{"compound": "Co5Mn3", "space_group": "Pmm2", "method": "PET-OMat-S (machine-learned potential)", "remark": "without LO-TO splitting", "maximum zone-center phonon frequency (no LO-TO splitting) [1/cm]": 278}
{"compound": "trigonal SrScNi2Ga2", "space_group": "P-3m1, No. 164", "method": "HSE06", "remark": "without LO-TO splitting", "maximum zone-center phonon frequency (no LO-TO splitting) [1/cm]": 246}
{"compound": "rhombohedral In5Ga2N7", "space_group": "R3m, No. 160", "method": "MACE-MPA-0 (machine-learned potential)", "remark": "without LO-TO splitting", "maximum zone-center phonon frequency (no LO-TO splitting) [1/cm]": 634}
{"compound": "rhombohedral Y4Au2InGa", "space_group": "R-3m, No. 166", "method": "PET-OMat-S (machine-learned potential)", "remark": "without LO-TO splitting", "maximum zone-center phonon frequency (no LO-TO splitting) [1/cm]": 156}